Calculated properties

According to r²SCAN, BaAu4 [No. 12] has an imaginary part of the interband dielectric function at 3 eV of 7.1 and an imaginary part of the interband dielectric function at 5 eV of 5.6.
According to r²SCAN, Mg4GaSn [No. 12] has a computed Eg of 0.00 eV.
According to r2SCAN+rVV10, Ba2Rh2GeSi [No. 99] has a volume-normalised absorption cross-section of a small spherical particle in water over 400–700 nm of 20 μm²/μm³ and a volume-normalised absorption cross-section of a small spherical particle in water over 700–1350 nm of 7.2 μm²/μm³.
At the r2SCAN+rVV10 level, Ba2CdO2I2 [No. 12] shows an I quadrupolar coupling magnitude of 107 MHz and a highest NQR transition frequency for I of 28.6 MHz.
According to r2SCAN+rVV10, C36H30N4 [No. 2] has a C24 of -0.5 GPa, a C25 of -0.1 GPa, a C26 of 4.7 GPa, a C34 of 4.4 GPa, a C35 of 3.1 GPa and a C36 of 1.7 GPa.
According to r2SCAN+rVV10, SbXe2F9 [No. 9] has a mean net atomic charge of Sb from Bader analysis of 3.40 e, a mean net atomic charge of Xe from Bader analysis of 1.32 e and a mean net atomic charge of F from Bader analysis of -0.67 e.
According to r2SCAN+rVV10, Ra(H2S)(SH)2 [No. 26] has a mean net atomic charge of Ra from Bader analysis of 1.57 e, a mean net atomic charge of H from Bader analysis of 0.04 e and a mean net atomic charge of S from Bader analysis of -0.58 e.
At the r²SCAN level, Na4MnNp3N8 [No. 2] shows a ΔEf of -0.93 eV/atom.
According to r²SCAN, SrAu6Al [No. 123] has an imaginary part of the interband dielectric function at 3 eV of 6.3 and an imaginary part of the interband dielectric function at 5 eV of 4.3.
At the r2SCAN+rVV10 level, VS2 [No. 186] shows an occupation n_3d per V atom of 3.7, a barycentre of the filled part of the V 3d band referenced to the Fermi energy of -3.08 eV, an occupation n_3p per S atom of 4.4 and a barycentre of the filled part of the S 3p band referenced to the Fermi energy of -3.60 eV.
At the r2SCAN+U level, NiMnO2F2 [No. 13] shows a mean net atomic charge of Ni from Bader analysis of 1.48 e, a mean net atomic charge of Mn from Bader analysis of 2.05 e, a mean net atomic charge of O from Bader analysis of -1.03 e and a mean net atomic charge of F from Bader analysis of -0.74 e.
According to r²SCAN, MnNiZn [No. 44] has a ΔEf of -0.22 eV/atom.